Computed values

According to DFT (LDA), Co2NiCu3Sn6 (R-3) (at 8 GPa) has a density of states within about 0.4 eV of the Fermi energy of 0.535 states/eV per atom.

According to DFT (PBEsol), YTaB4 (P6/mmm) has a mean atomic volume of 10.1 Å3/atom.

At the DFT (PBEsol) level, GaAlInB2N5 (#8) (-1.6% biaxial strain in the (001) plane) shows a low-frequency dielectric constant of 12.6.

At the DFT (r2SCAN) level, YPd2Al intermetallic (#194) (+3.38% shear strain between [11-20] and [1-100]) shows a density of states within about 0.2 eV of the Fermi energy of 0.545 states/eV per atom, a strain energy E_s of 2.205 meV/atom and a shear stress τ of 1.153 GPa.